DFT results

EAM (force field) gives PtCoFe (space group P-6m2, #187) (remark: without LO-TO splitting) a top zone-centre optical mode of 314 cm-1.
DFT (PBEsol) predicts that La2GeS5 (space group Pbam, #55) (remark: without LO-TO splitting) has a top zone-centre optical mode of 321 cm-1.
EAM (force field) predicts that AlAg6 (space group I4/mmm, #139) (remark: without LO-TO splitting) has a top zone-centre optical mode of 243 cm-1.
PET-OMat-S+D3(BJ) (machine-learned potential) predicts that GaAuBrI3 (space group P1, #1) (remark: without LO-TO splitting) has a top zone-centre optical mode of 256 cm-1.
MACE-MPA-0 (machine-learned potential) gives MgSnSb2 (space group I-42d) (remark: without LO-TO splitting) a top zone-centre optical mode of 242 cm-1.
DFT (PBEsol) predicts that MoTaN2 (space group P-3m1, #164) (remark: without LO-TO splitting) has a top zone-centre optical mode of 606 cm-1.
PET-MAD-S 1.6 (machine-learned potential) predicts that LaSr2Te3 (space group P-3m1, #164) (remark: without LO-TO splitting) has a top zone-centre optical mode of 141 cm-1.
PET-OMAD-S (machine-learned potential) predicts that Pt4Sr2Si3 (space group I-4m2, #119) (remark: without LO-TO splitting) has a top zone-centre optical mode of 397 cm-1.
SevenNet-l3i5 (machine-learned potential) predicts that WTaGe2Si2 (space group P4/mmm, #123) (remark: without LO-TO splitting) has a top zone-centre optical mode of 463 cm-1.
PET-MAD-S 1.6 (machine-learned potential) predicts that Zn6Y2Ge3 (space group P-62m, #189) (remark: without LO-TO splitting) has a top zone-centre optical mode of 257 cm-1.
DFT (PBEsol) gives Ag5Au3 (space group I-4m2, #119) (remark: without LO-TO splitting) a top zone-centre optical mode of 171 cm-1.
PET-MAD-S 1.6 (machine-learned potential) gives CuZr8 (space group I4/mmm, #139) (remark: doubtful: it relaxed to a cell whose proportions differ from the given one's by over 8%; without LO-TO splitting) a top zone-centre optical mode of 182 cm-1.
DFT (PBEsol) gives Hf2Nb2Zn (space group I4/mmm) (remark: without LO-TO splitting) a top zone-centre optical mode of 225 cm-1.
MACE-MPA-0 (machine-learned potential) gives Al2Rh3Fe (space group P4/mmm, #123) (remark: without LO-TO splitting) a top zone-centre optical mode of 345 cm-1.
DFT (PBEsol) predicts that PtK2RbO4 (space group I-4m2, #119) (remark: without LO-TO splitting) has a top zone-centre optical mode of 725 cm-1.
DFT (PBEsol) gives W2MoGe2Si4 (space group I4mm) (remark: without LO-TO splitting) a top zone-centre optical mode of 418 cm-1.
DFT (PBEsol) predicts that In4Ni2MgCa (space group Amm2, #38) (remark: without LO-TO splitting) has a top zone-centre optical mode of 206 cm-1.
MACE-MPA-0 (machine-learned potential) predicts that Ga2Pt4Sr (space group P42/mnm, #136) (remark: without LO-TO splitting) has a top zone-centre optical mode of 192 cm-1.
MACE-MPA-0 (machine-learned potential) gives NbCoSi (space group P4/nmm) (remark: without LO-TO splitting) a top zone-centre optical mode of 352 cm-1.
DFT (PBEsol) gives Mo3Ru5 (space group P-6m2) (remark: without LO-TO splitting) a top zone-centre optical mode of 235 cm-1.
DFT (PBEsol) gives TaZr2C2N (space group P3m1, #156) (remark: without LO-TO splitting) a top zone-centre optical mode of 607 cm-1.
PET-OMAD-S (machine-learned potential) predicts that AlZn2CaSi (space group I-4m2, #119) (remark: without LO-TO splitting) has a top zone-centre optical mode of 267 cm-1.
PET-OMat-S (machine-learned potential) predicts that Mn4Co3Ni (space group I4/mmm) (remark: without LO-TO splitting) has a top zone-centre optical mode of 280 cm-1.
DFT (PBEsol) predicts that Ni2CoTiSi2 (space group P21/m, #11) (remark: without LO-TO splitting) has a top zone-centre optical mode of 461 cm-1.